Simulation summary

sapphire (Al<sub>2</sub>O<sub>3</sub>), Cu replacing Al, on 1 of 16 sublattice sites
functional: r²SCAN
substitution energy E<sub>sub</sub>: 7.27 eV

anti-ThCr2Si2-type BiLa<sub>2</sub>O<sub>2</sub>, C replacing O, on 1 of 10 sublattice sites
functional: SevenNet-0 (machine-learned potential)
remark: doubtful
substitution energy E<sub>sub</sub>: 7.69 eV

Cr3Si-type Mo<sub>3</sub>Si, Nb replacing Si, on 1 of 8 sublattice sites
functional: HSE
substitution energy E<sub>sub</sub>: 2.30 eV

Ba2GeTe2F2 (P-4m2), S substituting for Te, 1 in 8
functional: r2SCAN+SOC
remark: doubtful: it includes the strain energy of another functional's geometry
substitution energy E<sub>sub</sub>: -0.36 eV

BeSb<sub>2</sub> (C2/c), As replacing Sb (site 2 of 5), on 1 of 32 sublattice sites
functional: SevenNet-l3i5 (machine-learned potential)
substitution energy E<sub>sub</sub>: -0.34 eV

HfPtNiZn (I-4m2), Sc substituting for Hf, 1 in 8
functional: SevenNet-0 (machine-learned potential)
substitution energy E<sub>sub</sub>: -0.29 eV

In<sub>4</sub>Co<sub>2</sub>Sc<sub>3</sub> (P-6), Rh replacing Co (6-fold site), on 1 of 6 sublattice sites
functional: rVV10
substitution energy E<sub>sub</sub>: -1.03 eV

InSe (Pmmn), Cd substituting for In (6-fold site), 1 in 12
functional: PET-OMat-S (machine-learned potential)
substitution energy E<sub>sub</sub>: 0.12 eV